DFT results

DFT-r2SCAN predicts that Sb4AlP5 (I-4m2) (on the lattice of In4AlP5) has a density of states within about 0.2 eV of the Fermi energy of 0.441 states/eV per atom.
DFT-HSE06 predicts that ZrRuSi (P-62m) has a density of states within about 0.2 eV of the Fermi energy of 0.333 states/eV per atom.
HSE12s predicts that SrRu2Ga5 (Immm) (on the lattice of SrCo2Ga5) has a density of states within about 0.2 eV of the Fermi energy of 0.402 states/eV per atom.
r2SCAN+SOC gives ZrTi2MoZn2 (Cmmm) (-1.5% uniaxial strain along [001]) a density of states within about 0.2 eV of the Fermi energy of 0.848 states/eV per atom, an E_strained − E_unstrained of 1.151 meV per atom and a uniaxial stress σ (positive in tension) of -1.531 GPa.
DFT-PBEsol gives Ba2TaO4 (I4/mmm) (+0.8% uniaxial strain along [001]) a density of states within about 0.2 eV of the Fermi energy of 0.310 states/eV per atom, an E_strained − E_unstrained of 0.619 meV per atom and a uniaxial stress σ (positive in tension) of 1.281 GPa.
DFT-PBEsol predicts that Ta4VCo5 (P4/mmm) (remark: doubtful) has a density of states within about 0.2 eV of the Fermi energy of 1.097 states/eV per atom, a largest atomic spin magnetic moment of 0.003 μB and an electron spin polarization in an energy window around EF of 5.83 %.
DFT-PBEsol gives Ni6ZnSn (P-6m2) a density of states within about 0.2 eV of the Fermi energy of 1.131 states/eV per atom, an electron spin polarization in an energy window around EF of -35.52 % and a largest atomic spin magnetic moment of 0.170 μB.
DFT-r2SCAN predicts that Cs2NaVI6 (P-3m1) (+4.5% shear strain between [1-100] and [0001]) (remark: doubtful: the run may have ended in a false, metastable or unconverged electronic or spin state) has a density of states within about 0.2 eV of the Fermi energy of 0.546 states/eV per atom and an electron spin polarization in an energy window around EF of 99.96 %.